Calculated properties

compound & symmetry & theory & largest lasting moment of a d shell in the paramagnet [μB] & largest instantaneous moment of a d shell [μB] & mass enhancement of the quasiparticles \\
\hline
Ta$_{2}$V$_{3}$Rh & R-3m & PBEsol+DMFT & 0.237 & 1.871 & 1.200 \\